First-principles data

## tetragonal BaSe3 [P-421m]
DFT (PBEsol) results
remark: doubtful
average electronic part of the relative permittivity: 9.524
mean long-wavelength refractive index: 3.086

## rutile (TiO2), +1% biaxial (001) strain at constant perpendicular cell length
DFT (PBEsol) results
average electronic part of the relative permittivity: 7.863
mean long-wavelength refractive index: 2.804
birefringence Δn (ne − no): 0.287
measured: unstrained TiO2 (rutile, P42/mnm): electronic permittivity = 7.37 (weighted mean over directions), refractive index = 2.9 (larger of the two principal indices), size of the birefringence = 0.287 (visible)

## CdMgTe2 [P3m1], +1.6% biaxial strain in the (0001) plane, other dimensions held
DFT (PBEsol) results
remark: doubtful
average electronic part of the relative permittivity: 6.992
mean long-wavelength refractive index: 2.644

## trigonal MgZnTe2 [P3m1], (0001) biaxial strain, ε = +0.8%
DFT (PBEsol) results
remark: doubtful
average electronic part of the relative permittivity: 7.245

## trigonal Ga6P5As [P3m1], +4.5% shear deformation between [0001] and [1-100]
DFT (PBEsol) results
remark: doubtful
average electronic part of the relative permittivity: 10.82
mean long-wavelength refractive index: 3.289

## tetragonal Rb2SnBr4Cl2 [I4/mmm]
DFT (PBEsol) results
average electronic part of the relative permittivity: 3.373
mean long-wavelength refractive index: 1.837

## cubic InF3 [Pm-3m], using the ScF3 cell parameters
DFT (PBE) results
average electronic part of the relative permittivity: 2.083
mean long-wavelength refractive index: 1.443
birefringence Δn (ne − no): 0.000
measured: unstrained InF3 (R-3c): refractive index = 1.453 (at 589 nm)

## zinc blende ZnS [F-43m]
DFT-LDA results
average electronic part of the relative permittivity: 6.122
mean long-wavelength refractive index: 2.474
birefringence Δn (ne − no): 0.000
measured: electronic permittivity = 5.07 (zincblende), refractive index = 2.37 (sphalerite, at 589 nm, mineral); ZnS (wurtzite, P63mc): size of the birefringence = 0.004 (single crystal, at 1400 nm)

## orthorhombic InAl2P3 [Pmm2], (010) biaxial strain, ε = -2.4%
DFT (PBE) results
remark: doubtful
average electronic part of the relative permittivity: 8.934
mean long-wavelength refractive index: 2.989

## Ca2NCl [R-3m], -1% uniaxial strain along [0001]
DFT (r2SCAN) results
average electronic part of the relative permittivity: 4.326

## wurtzite MgO
DFT (PBE) results
average electronic part of the relative permittivity: 3.016
measured: MgO (phase not stated): electronic permittivity = 2.95 (optical frequencies)

## YScGaN3 [P3m1]
DFT-LDA results
average electronic part of the relative permittivity: 9.914